[r2SCAN+rVV10] hydroxylated anatase TiO2(001), with 4.7 terminal OH per nm², after adsorbing 0.8 HCl per nm², 1.28 nm² cell (remark: a rebuilt layer, which a real surface needn't reach; from a provisional projection): mean ICOHP of the intact back bonds to Ti before the modification (surface O bonded to 1 H of the added atoms) = -6.38 eV, mean ICOHP of the intact back bonds to Ti after the modification (surface O bonded to 1 H of the added atoms) = -5.33 eV